Calculated properties

r²SCAN run on Sc3NiPt2Sn3 [P-62m] finished: mean imaginary dielectric constant ε₂ due to interband transitions at wavelengths of 800 to 2500 nm = 24
r²SCAN run on K3 O6 Os1 Sr2 [No. 12] finished: number of electrons in occupied 3p states per K atom = 5.9, occupied K 3p band centre relative to the VBM = -13.99 eV, number of electrons in occupied 5d states per Os atom = 5.3, occupied Os 5d band centre relative to the VBM = -3.99 eV, number of electrons in occupied 2p states per O atom = 5.2, occupied O 2p band centre relative to the VBM = -2.89 eV
r²SCAN run on ZnCo4Se8 [F-43m] finished: number of electrons in occupied 3d states per Zn atom = 10, DOS-weighted average of E − E_F over occupied Zn 3d states = -7.32 eV, number of electrons in occupied 3d states per Co atom = 7.7, DOS-weighted average of E − E_F over occupied Co 3d states = -1.59 eV, number of electrons in occupied 4p states per Se atom = 4.5, DOS-weighted average of E − E_F over occupied Se 4p states = -3.35 eV
r2SCAN+rVV10 run on C₁₈H₁₆IS₈ [No. 2] finished: C 2p partial density of states at the Fermi level per eV per C atom = 0.096, H 1s partial density of states at the Fermi level per eV per H atom = 0.004, S 3p partial density of states at the Fermi level per eV per S atom = 0.37, I 5p partial density of states at the Fermi level per eV per I atom = 0.009
r2SCAN+rVV10 run on ordered Ga₀.₈Al₀.₂Sb [No. 160] finished: energy above the hull (EAH) = 1 meV/atom, E_coh = 3.20 eV per atom, theoretical density = 5.31 g cm⁻³, SOC-corrected formation energy = -0.211 eV per atom
r²SCAN run on Ir1 Mn1 Ti1 Zr1 [No. 216] finished: interband ε_2 at 3 eV = 22, interband ε_2 at 5 eV = 16
r2SCAN+rVV10 run on Cs1 Cu1 S2 Zn1 [No. 67] finished: electron effective mass m* = 0.45 m_0
r2SCAN+rVV10 run on F5 Ge1 Se2 [No. 12] finished: heat of formation = -1.88 eV per atom
r²SCAN run on Fe1 Ga6 Rh5 [No. 71] finished: average Fe Bader charge = -0.02 e, average Rh Bader charge = -0.69 e, average Ga Bader charge = 0.58 e
r²SCAN run on Pd2AuZn3 [P4/mmm] finished: mean imaginary dielectric constant ε₂ due to interband transitions at wavelengths of 800 to 2500 nm = 30
r²SCAN run on Ir1 P2 Si3 [No. 1] finished: electron density-of-states effective mass = 0.49 m_0, conduction-band effective DOS at 300 K = 8.7e+18 cm^-3, CB1–CB2 separation = 1.04 eV, effective mass (holes) = 0.59 m_0, density of states effective mass of holes = 0.93 m_0, 300 K effective density of valence-band states N_V = 2.2e+19 cm^-3
r²SCAN run on Ni2RuS4 [Imma], 99Ru Mössbauer spectrum finished: δ(Ru) relative to metallic Ru = -0.38 mm/s, nuclear quadrupole coupling constant of ruthenium = -0.63 mm/s, Ru-site V_zz = -8.09 ×10²¹ V/m², electric field gradient asymmetry η at the ruthenium nucleus = 0.45
r²SCAN run on Hf [No. 191] finished: spectral reflectance R(λ) at 450 nm = 52 %, spectral reflectance R(λ) at 550 nm = 53 %, spectral reflectance R(λ) at 633 nm = 53 %, spectral reflectance R(λ) at 650 nm = 54 %
r2SCAN+U shifted to the HSE06 gap run on Co1 Li2 O4 Tl1 [No. 121] finished: long-wavelength refractive index = 2.14, high-frequency relative permittivity = 4.60, index of refraction at 589 nm = 2.31, double refraction at long wavelengths = 0.101, birefringence at 589 nm = 0.114, direct optical absorption onset E_onset at 1 μm⁻¹ = 2.48 eV
r2SCAN+rVV10 run on Au1 Ba8 Sb5 [No. 82] finished: valence-band separation E_v1 − E_v2 = 0.01 eV
r²SCAN run on FeZn8 [I4/mmm] finished: heat of formation = 0.03 eV per atom
r²SCAN run on Ni8 Sb1 Sc3 [No. 160], 121Sb Mössbauer effect finished: isomeric shift of Sb referred to InSb = 1.28 mm/s, nuclear quadrupole coupling constant of antimony = 0.48 mm/s, Sb-site V_zz = -1.11 ×10²¹ V/m², electric field gradient asymmetry η at the antimony nucleus = 0.00
r²SCAN run on Ba8Pd2In3 [C2/m] finished: volume = 41.3 Å³ per atom
HSE run on H1 P1 S3 Tl1 [No. 12] finished: calculated energy gap = 3.04 eV
HSE run on kiddcreekite (Cu₆SnWS₈) finished: calculated band gap including spin-orbit coupling = 1.59 eV
r2SCAN+rVV10 run on CeTeCl [P4/nmm] finished: electron effective mass m* = 1.50 m_0
r2SCAN+U run on Mg1 O6 Ta1 V2 [No. 1] finished: 11 component of the elastic stiffness tensor in Voigt notation = 288 GPa, 12 component of the elastic stiffness tensor in Voigt notation = 125 GPa, 13 component of the elastic stiffness tensor in Voigt notation = 127 GPa, 22 component of the elastic stiffness tensor in Voigt notation = 274 GPa, 23 component of the elastic stiffness tensor in Voigt notation = 125 GPa, 33 component of the elastic stiffness tensor in Voigt notation = 285 GPa
r²SCAN run on Ga1 Pd4 Pt3 [No. 12] (remark: metallic, and in good metals electrons carry most of the heat) finished: Pugh ratio (K/G) = 4.59, P-wave velocity V_P = 4.27 km s⁻¹, sound velocity v_T (shear mode) = 1.76 km s⁻¹, average speed of sound = 1.99 km s⁻¹, Debye characteristic temperature = 240 K, minimum lattice thermal conductivity = 0.71 W/(m·K)
r²SCAN run on Zr4Ru3Rh [Pmmm] finished: average Zr Bader charge = 1.55 e, average Ru Bader charge = -1.55 e, average Rh Bader charge = -1.55 e